Calculated properties

Formula & Space group & System & Method & Remark & Equilibrium activation energy Q for diffusion via Os vacancies in the Os-rich limit, measured from its lowest-energy site [eV] & Activation energy for Os-vacancy-mediated diffusion at equilibrium under Al-rich conditions, referenced to the most stable site [eV] \\
\hline
intermetallic OsAl & Pm-3m & hafnium impurity atoms dissolved, rich limits set by the pure elements or spontaneous vacancies, ignoring other compounds & PBEsol on r²SCAN geometries & the same calculation in r2SCAN missed its lab check; this route is in doubt & 5.53 & 3.64 \\